Computed values

According to r2SCAN, In3Ni2 (11-20) (space group P-3m1, No. 164) (non-spin-polarized) has a WF of 4.48 eV.
According to r2SCAN, Sc3TeS (10-2) (space group P2_1/m, No. 11) has a WF of 3.07 eV.
According to PBEsol, the (001) surface of V2Al5Ge5 (space group Cmcm) has a WF of 4.65 eV.
According to r2SCAN, the (012) surface of SrAg2In2 (space group Pnma) has a WF of 3.39 eV.
According to r2SCAN, Ni2YSi (101) (space group Pnma, No. 62) (non-spin-polarized) has a WF of 2.91 eV.
At the r2SCAN level, Nb3Si2 (111) (space group P4/mbm, No. 127) shows a WF of 4.37 eV.
At the r2SCAN level, PbCa2N (10-10) (space group P6_3/mmc, No. 194) shows a WF of 3.07 eV.
At the r²SCAN+rVV10 level, the (11-28) surface of Zr2NiAs2 (space group P63/mmc) (no spin) shows a WF of 3.92 eV.
At the r2SCAN level, TlRh2Sc (100) (space group Fm-3m, No. 225) shows a WF of 3.73 eV.
According to PBEsol, MgZn2-type Tc2Zr (0001) has a WF of 3.18 eV.
At the r2SCAN level, RuTmCe (111) (space group Pnma, No. 62) shows a WF of 2.76 eV.
At the r2SCAN level, the (01-18) surface of YB (space group R-3m) shows a WF of 2.87 eV.
According to r2SCAN, CuMg2 (131) (space group Fddd, No. 70) has a WF of 3.88 eV.
At the r2SCAN level, Hg3Dy (10-10) (space group P6_3/mmc, No. 194) shows a WF of 4.08 eV.
According to r2SCAN, the (110) surface of La2Al2Sn (space group P4/mbm) has a WF of 3.70 eV.
According to r2SCAN, Ru2P (210) (space group Pnma, No. 62) has a WF of 4.76 eV.
At the r2SCAN level, the (11-1) surface of Nd5Co2O12 (space group C2/m) shows a WF of 4.50 eV.
At the r2SCAN level, Ga2ZnZr2 (100) (space group P4/mbm, No. 127) shows a WF of 4.20 eV.
At the r2SCAN level, La4Ge5Si2 (10-1) (space group P2/m, No. 10) shows a WF of 3.67 eV.
At the r2SCAN level, HgCu4Dy (110) (space group F-43m, No. 216) shows a WF of 4.26 eV.
At the r2SCAN level, the (001) surface of La2Y3Pt4 (space group P21/c) shows a WF of 2.90 eV.
At the r2SCAN level, Co2FeEr2 (130) (space group Cmce, No. 64) shows a WF of 3.48 eV.
According to r2SCAN, A15 IrMo3 (310) has a WF of 4.40 eV.
According to PBEsol, NbCaO3 (012) (space group Pnma, No. 62) has a WF of 3.05 eV.
According to PBEsol, Nb4TiC4 (001) (space group I4/m, No. 87) has a WF of 3.85 eV.
According to r2SCAN, the (001) surface of Ta2W3 (space group I4/mmm) has a WF of 4.07 eV.
According to PBEsol, L12 Pt3Sc (111) (space group Pm-3m, No. 221) has a WF of 4.93 eV.
According to r2SCAN, Au4Cu (01-15) (space group R-3m, No. 166) has a WF of 5.12 eV.
At the r2SCAN level, the (101) surface of YSi3 (space group I4/mmm) shows a WF of 4.42 eV.
According to r2SCAN, In2Ru (100) (space group P4/mmm, No. 123) has a WF of 4.10 eV.
According to r2SCAN, AlReSc (011) (space group Cmcm, No. 63) has a WF of 3.82 eV.
At the PBEsol level, VScB4 (10-13) (space group P6/mmm, No. 191) shows a WF of 4.02 eV.